DFT results

r2SCAN+rVV10 gives Ba6Pd2I3Br (C2/m) a net spin moment of 0.00 Bohr magnetons per atom. DFT-r2SCAN predicts that Pt2Ni5Cr (Pbam) has a net spin moment of 0.49 Bohr magnetons per atom. DFT-r2SCAN gives Y3Al2Si2 (Immm) a net spin moment of 0.00 Bohr magnetons per atom. DFT-r2SCAN predicts that TiLaOSe2 (C2/m) has a net spin moment of 0.10 Bohr magnetons per atom. B3LYP gives hcp Tm (remark: 4f moments left out) a net spin moment of 0.59 Bohr magnetons per atom. In experiments on it, the saturation moment per atom is 7.14 μB. r2SCAN+rVV10 predicts that VMn3Se4 (Cmm2) has a net spin moment of 0.00 Bohr magnetons per atom. vdW-DF2 gives anti-CdCl2-type Y2C a net spin moment of 0.09 Bohr magnetons per atom. r2SCAN+U+rVV10 gives CuAg2Rb3Cl8 (C2/m) a net spin moment of 0.00 Bohr magnetons per atom. r2SCAN+rVV10 gives C6ON2S4F (Cmc21) a net spin moment of 0.00 Bohr magnetons per atom. r2SCAN+rVV10 predicts that RhBa4O (P2/m) has a net spin moment of 0.00 Bohr magnetons per atom. PBE+U gives NiTiSb (F-43m) a net spin moment of 0.00 Bohr magnetons per atom. DFT-r2SCAN predicts that Ca4AgGa (C2/c) has a net spin moment of 0.00 Bohr magnetons per atom.